| Crystal | Theory | Valence offset (film less substrate) [eV] | Conduction offset (film less substrate) [eV] |
|---|---|---|---|
| P-3m1 MgI2(0001) on Pm-3m CsCl(110) | r²SCAN+rVV10 with HSE06 band edges | 0.0505 | -2.40 |